Computed values

crystal & symmetry & method & result \\
\hline
BiScS2 & P2/c & r2SCAN+rVV10 & absorption of a small sphere in water (400 to 700 nm) 14 μm²/μm³; absorption of a small sphere in water (700 to 1350 nm) 13 μm²/μm³ \\
Zn$_3$Cu$_2$NiHf$_3$ & P$\bar{6}$2m & r²SCAN & interband ε2 (3 eV) 12; interband ε2 (5 eV) 7.5 \\
MoTa$_2$Se$_6$ & C2/m & r2SCAN+rVV10 & elastic constant (C46) 18.5 GPa \\
Y$_2$LaP$_3$ & P$\bar{3}$m1 & r²SCAN & permittivity at 633 nm (ε1) 8.3; permittivity at 633 nm (ε2) 9.4 \\
Am$_2$CuFrS$_4$ & Cmcm & r2SCAN+rVV10 & mean Bader basin volume (Fr) 36.4 Å³; mean Bader basin volume (Cu) 13.2 Å³; mean Bader basin volume (Am) 20.7 Å³; mean Bader basin volume (S) 27.8 Å³ \\
C$_{12}$H$_{10}$CoKN$_{10}$ & C2/c & r2SCAN+rVV10 shifted to the HSE06 gap & onset of direct absorption at 1 per μm 5.99 eV; computed onset above band gap 0.13 eV; onset of direct absorption at 10 per μm 6.51 eV; direct absorption at 589 nm 0.00 per μm; efficiency of an ideal solar cell 0.5 μm thick by direct absorption 0.0 % \\
Y2Rh12Si7 & P-3 & r²SCAN & interband ε2 (3 eV) 12; interband ε2 (5 eV) 8.1 \\
C$_8$H$_7$KS$_2$ & P2$_1$/c & r2SCAN+rVV10 & band centre from the valence band top (filled shells, S 3p) -1.79 eV \\
Ca3W3N5 & P-1 & r²SCAN & shear modulus 51.2 GPa; Young's modulus 134 GPa; Poisson ratio 0.31; density 7.50 g/cm³; hydrostatic bulk modulus 114 GPa; universal anisotropy index 0.60 \\
InFeF$_3$ & I4/mcm & r2SCAN+U & nearest neighbours (Fe–F) 2.01 Å; nearest neighbours (In–F) 2.93 Å \\
Hf2Ni2Ga & Cmmm & r²SCAN & interband ε2 (0.5 eV) 64; interband ε2 (0.75 eV) 45; interband ε2 (1 eV) 32; interband ε2 (1.25 eV) 28; interband ε2 (1.5 eV) 19; interband ε2 (2 eV) 15 \\
Ti2SbSe6 & C2/m & r2SCAN+rVV10 & permittivity at 633 nm (ε1) 5.1; permittivity at 633 nm (ε2) 7.7 \\